According to DFT-r2SCAN, Fe6CN3 [P1] has a maximum local moment m_max of 2.75 μB, a magnetization of 0.04 T and an unsigned degree of spin polarisation at E_F of 2 %.
At the r²SCAN+U level, CoPd2ZrO6 [Imma] (remark: the magnetic order is undecided) shows a maximum local moment m_max of 1.92 μB, a magnetization of 0.11 T and an unsigned degree of spin polarisation at E_F of 30 %.
At the DFT-r2SCAN level, Mn3Ni24Ge5 [R-3m] (remark: the magnetic order is undecided) shows a maximum local moment m_max of 3.56 μB, a magnetization of 0.63 T, an unsigned degree of spin polarisation at E_F of 35 % and an E(lowest non-FM order) − E(FM) of 1 meV per magnetic atom.
At the DFT-r2SCAN level, Gd2IrO5 [Immm] (remark: the magnetic order is undecided) shows a maximum local moment m_max of 6.81 μB, a magnetization of 0.00 T, an unsigned degree of spin polarisation at E_F of 0.00 % and an E(lowest non-FM order) − E(FM) of -4 meV per magnetic atom.
According to r²SCAN+U, CoRuO2(BO3) [Cc] has a maximum local moment m_max of 2.56 μB, a magnetization of 0.00 T and an E(lowest non-FM order) − E(FM) of -104 meV per magnetic atom.
According to DFT-r2SCAN, SrLa2CuO5 [C2/m] has a maximum local moment m_max of 0.45 μB, a magnetization of 0.00 T and an E(lowest non-FM order) − E(FM) of -68 meV per magnetic atom.
At the DFT-r2SCAN level, Ba2V3MoAs4 [P4/nmm] shows a maximum local moment m_max of 1.50 μB, a magnetization of 0.00 T, an unsigned degree of spin polarisation at E_F of 0.00 % and an E(lowest non-FM order) − E(FM) of -105 meV per magnetic atom.
At the r²SCAN+U level, AgCuNi2Fe2O4(BO3)2 [Pbam] shows a maximum local moment m_max of 3.96 μB, a magnetization of 0.39 T, an unsigned degree of spin polarisation at E_F of 22 % and an E(lowest non-FM order) − E(FM) of -57 meV per magnetic atom.